Computed values

Ti3Ga (Pmmn), (100) surface, 9.2 Å film; DFT-HSE06; DOS near EF (about ±0.2 eV): 0.591 states/eV per atom
ZrNbSn2Te4Se4 (Pm); BEEF-vdW; DOS near EF (about ±0.4 eV): 0.397 states/eV per atom
MgCd4S3Te2 (100) surface (I-4m2), d_slab = 6.5 Å; DFT-r2SCAN; surface energy σ: 0.41 J m-2
intermetallic TaPd (P4/nmm), palladium-site titanium, site fraction 1/16; r2SCAN+SOC; DOS near EF (about ±0.4 eV): 0.653 states/eV per atom
intermetallic Y3Ni2CuAl3, film with its surfaces parallel to the (10-10) planes, thickness ≈ 12 Å, indices referred to the ordered cell, La substituted for the outermost Y; DFT-HSE06; DOS near EF (about ±0.2 eV): 0.579 states/eV per atom
intermetallic MoPt3Pd3 (0001) surface (P63/m), d_slab = 6.7 Å; r2SCAN+rVV10; work function φ: 5.30 eV
CsIBr2 (R-3m), (10-10) surface, 11.1 Å film; SevenNet-l3i5 (machine-learned potential); surface energy σ: 0.03 J m-2
Ti2MnFeRh2Al2 (P-4m2), neutral antisite manganese on the titanium sublattice, 32 atoms per supercell, pure elements as reference; MACE-MPA-0 (machine-learned potential); defect formation enthalpy ΔHf: 1.34 eV
CdGe2O5 (P-1); DFT (LDA) (remark: doubtful: it includes the strain energy of another functional's geometry); heat of formation: -1.78 eV per atom
tungsten molybdenum aluminum nitride WMoAl2N4 (P3m1), (11-20) surface, d_slab = 6.0 Å; PET-MAD-S 1.6 (machine-learned potential); surface energy σ: 1.72 J m-2
RbPO3 (001) surface (P21/c), d_slab = 12.0 Å; DFT-r2SCAN; surface energy σ: 0.26 J m-2
potassium lithium gallium arsenide K2LiGaAs2 (Cmce), gallium-site zinc, site fraction 1/4; r2SCANh (remark: doubtful: the k-mesh, or the interpolation on it, may be too coarse); calculated widest band gap in the vicinity of the Fermi level: 1.299 eV; total magnetic moment per cell: 1 μB; maximum site-projected spin moment: 0.078 μB
LaIr (P63/mmc), Sr substituting for La, 1 in 16; DFT-r2SCAN; DOS near EF (about ±0.4 eV): 0.426 states/eV per atom
LaY5As6 (C2/m), (010) surface, 12.3 Å film; DFT-HSE06; DOS near EF (about ±0.2 eV): 0.095 states/eV per atom
lanthanum yttrium selenide La4YSe5 (I4/mmm), selenium-site chlorine (next to 6 La), site fraction 1/25; DFT-HSE06; substitution energy E_sub: 1.04 eV
magnesium zinc selenide MgZn3Se4 (P-43m), selenium-site antimony, site fraction 1/16; DFT-r2SCAN; unit-cell parameter a: 5.768 Å; avg. dopant–NN distance (4 neighbors): 2.615 Å; volumetric strain based on volume per atom: 1.624 %
BaSiP2O8 (C2/m), silicon-site gallium, site fraction 1/4; DFT-r2SCAN; unit-cell parameter a: 7.984 Å; unit-cell parameter b: 5.017 Å; cell parameter along the c axis: 7.698 Å; avg. dopant–NN distance (6 neighbors): 1.932 Å; volumetric strain based on volume per atom: 2.428 %
potassium silver gold sulfide K2AgAuS2 (C2/m); PET-OMat-S+D3(BJ) (machine-learned potential); heat of formation: -0.77 eV per atom
Hf2Te3 (P21/m), (010) surface, 9.7 Å film; DFT-r2SCAN; work function φ: 4.38 eV
beryllium cadmium selenide BeCdSe2 (Pmc21), (010) surface, d_slab = 20.9 Å; DFT-HSE06; surface energy σ: 0.39 J m-2
intermetallic SrPtAgGa2 (100) surface (P4/nmm), d_slab = 4.4 Å; HSE12s; work function φ: 3.23 eV
Y8SiTe3Se3 (R-3m); DFT-HSE06; DOS near EF (about ±0.4 eV): 0.363 states/eV per atom
Ba3Ta2O8 (R-3m), W substituting for Ta, 1 in 4; DFT-HSE06; calculated widest band gap in the vicinity of the Fermi level: 5.344 eV; calculated E_gap (HOMO-LUMO): 0.000 eV; total magnetic moment per cell: 1 μB; maximum site-projected spin moment: 0.690 μB
PdPtPTe3 (C2/m); r2SCAN+D3(BJ)-ATM; heat of formation: -0.27 eV per atom